BEEF-vdW predicts that CdGa2 [I4/mmm, No. 139] has a volume of 21.4 Å³/atom. MACE-MPA-0 (machine-learned potential) predicts that CdCuGe2P3As [P1, No. 1] (remark: without LO-TO splitting) has a highest zone-center phonon frequency of 327 cm-1. SCAN predicts that KTlZn2P2 [P-3m1, No. 164] has a volume of 23.7 Å³/atom. r²SCAN gives CaLa2GeO6 [R-3] a bulk modulus of 141 GPa. rev-vdW-DF2 gives AlBNSb [P3m1] a volume of 15.0 Å³/atom. LDA predicts that CaAl2S4 [I422] (-0.8% uniaxial strain along [100]) (remark: doubtful) has a hole mass (harmonic mean over directions) of 1.072 m_e. r2SCAN+D3(BJ) gives C2ZnN2 [I-42d] (at 4 GPa) a volume of 14.5 Å³/atom. LDA predicts that AgCo2Sn4 [R-3m] has a volume of 18.7 Å³/atom. mBEEF predicts that TiTaNb3 [Fmm2] has a density of states within about 0.2 eV of the Fermi level of 1.581 states/eV per atom. GFN1-xTB (tight binding) predicts that In6P4AsSb [P3m1, No. 156] has a volume of 27.9 Å³/atom. GGA-PBEsol predicts that Cr3Co [Pm-3n, No. 223] has a density of states within about 0.2 eV of the Fermi level of 1.452 states/eV per atom, a spin polarisation near the Fermi level of -9.13 %, a shear modulus (Hill average) of 130.8 GPa, a Young's modulus (Hill average) of 338.9 GPa, an elastic constant C11 of 511.3 GPa and an elastic constant C12 of 158.8 GPa. r²SCAN gives MgAg4P2 [P42/mnm] a density of 6.619 g/cm³, a mean distance to the nearest neighbour of 2.501 Å, a lattice constant a of 7.762 Å, a lattice constant c of 4.312 Å and a mean distance from the Ag site to its 9 nearest neighbours of 2.875 Å.